{"compound": "Pnnm CuSe2(010) on F-43m InP(110)", "method": "r²SCAN+rVV10", "remark": "this method failed a lab check: work of separation", "ideal work of separation (W_sep) [J/m^2]": 0.523}
{"compound": "Ba₄As₂O (001) (I4/mmm)/InSbS₃ (001) (Pnma)", "method": "r²SCAN+rVV10", "ideal work of separation (W_sep) [J/m^2]": 0.858, "shortest nearest-neighbor distance across the interface [Å]": 2.53, "interface dipole potential step ΔV [eV]": -1.38}
{"compound": "Be (0001) (P6₃/mmc)/Si₃N₄ (10-10) (P31c)", "method": "r²SCAN+rVV10", "remark": "this method failed a lab check: work of separation", "ideal work of separation (W_sep) [J/m^2]": 2.01}
{"compound": "P-4m2 InGaSb2(001) [zincblende (100)] on P63/mmc BaAgP(10-10)", "method": "r²SCAN+rVV10", "ideal work of separation (W_sep) [J/m^2]": 1.01, "shortest nearest-neighbor distance across the interface [Å]": 2.59, "interface dipole potential step ΔV [eV]": 0.611}
{"compound": "KNO₃ (11-20) (R3m)/CuGaSe₂ (101) (I-42d)", "method": "r²SCAN+rVV10", "ideal work of separation (W_sep) [J/m^2]": 0.371, "shortest nearest-neighbor distance across the interface [Å]": 2.07, "interface dipole potential step ΔV [eV]": -1.83}
{"compound": "Pm-3m SrTiO3(110) on F-43m CuBr(110)", "method": "r²SCAN+rVV10", "ideal work of separation (W_sep) [J/m^2]": 0.792, "shortest nearest-neighbor distance across the interface [Å]": 1.91, "interface dipole potential step ΔV [eV]": -1.00}
{"compound": "P-3m1 SiTe2(10-10) on P21/m MoTe2(001)", "method": "r²SCAN+rVV10", "ideal work of separation (W_sep) [J/m^2]": 0.172, "shortest nearest-neighbor distance across the interface [Å]": 3.69, "contact potential difference Φ(film) − Φ(substrate) [eV]": 0.00277}
{"compound": "Na (110) (Im-3m)/Ti₂GaN (0001) (P6₃/mmc), coincidence cell 2", "method": "r²SCAN+rVV10", "ideal work of separation (W_sep) [J/m^2]": 1.48, "shortest nearest-neighbor distance across the interface [Å]": 2.99, "contact potential difference Φ(film) − Φ(substrate) [eV]": -1.93}
{"compound": "Fd-3m ZrW2(111) on P-62m Pd2Si(11-21)", "method": "r²SCAN+rVV10", "ideal work of separation (W_sep) [J/m^2]": 4.42, "shortest nearest-neighbor distance across the interface [Å]": 2.45, "contact potential difference Φ(film) − Φ(substrate) [eV]": -0.162}
{"compound": "ZnO (10−10) (wurtzite type)/Sn (100) interface", "method": "r²SCAN+rVV10", "remark": "this method failed a lab check: a work of adhesion's change between two substrates", "separation work [J/m^2]": 0.920, "W_adh (upper limit 2 × metal surface energy) [J/m^2]": 0.922}
{"compound": "Pm-3m Cu3Au(100) on I41/amd Mo2N(001)", "method": "r²SCAN+rVV10", "ideal work of separation (W_sep) [J/m^2]": 3.02, "shortest nearest-neighbor distance across the interface [Å]": 2.03, "contact potential difference Φ(film) − Φ(substrate) [eV]": 0.758}
{"compound": "ZrSi₂ (021) (Cmcm)/TiC (100) (Fm-3m)", "method": "r²SCAN+rVV10", "ideal work of separation (W_sep) [J/m^2]": 2.30, "shortest nearest-neighbor distance across the interface [Å]": 1.83, "contact potential difference Φ(film) − Φ(substrate) [eV]": 0.286}